DFT results

Compound	Space group	Case	Functional	Remark	Highest phonon wavenumber at q = 0 (without LO–TO splitting) [1/cm]
ordered Ba$_2$Si$_{0.5}$Ge$_{0.5}$O$_4$	Pmn2$_1$, No. 31	at 4 GPa	PET-OMat-S (machine-learned potential)	without LO-TO splitting	893
KLaSSe	R3m	-	DFT (PBEsol)	without LO-TO splitting	217
Br$_2$ClY	P1, No. 1	-	rVV10	without LO-TO splitting	256
PdY$_3$Zn$_2$	P4/mmm, No. 123	-	DFT (PBEsol)	without LO-TO splitting	175
InYAuAg	F-43m	-	DFT (PBEsol)	without LO-TO splitting	159
ordered InP$_{0.2}$As$_{0.8}$	Imm2, No. 44	-	r2SCAN meta-GGA	without LO-TO splitting	312
Hf$_2$Se$_4$Te$_2$Zr	P3m1, No. 156	at 1 GPa	r²SCAN+rVV10	without LO-TO splitting	254
In2Al2PAs3	P-4m2	-	PET-MAD-S 1.6+D3(BJ) (machine-learned potential)	without LO-TO splitting	382
SrZnC2O6	R-3	+1.5% biaxial strain in the (10-10) plane	r2SCAN meta-GGA	without LO-TO splitting	1417
L12 Rh$_3$Ta	-	-3.6% uniaxial strain along [110], other dimensions held	r2SCAN meta-GGA	without LO-TO splitting	274
PdTa	P4/nmm, No. 129	+3% biaxial strain in the (001) plane	optB88-vdW	without LO-TO splitting	176
A15 PtTi$_3$	-	+1% biaxial strain in the (111) plane	r2SCAN meta-GGA	without LO-TO splitting	306
Ag$_2$O$_7$P$_2$	C2/m, No. 12	+1.12% shear strain between [001] and [010]	MACE-MPA-0 (machine-learned potential)	without LO-TO splitting	987
Al$_5$As$_3$N$_2$	I$\bar{4}$m2, No. 119	on the lattice of Ga5N2As3	r2SCAN meta-GGA	without LO-TO splitting	544
Ge$_6$S$_5$Se	C2/m, No. 12	-	r2SCAN meta-GGA	without LO-TO splitting	231
ordered Ga$_{0.5}$In$_{0.5}$As$_{0.5}$Sb$_{0.5}$	P3m1, No. 156	-	DFT (PBEsol)	without LO-TO splitting	250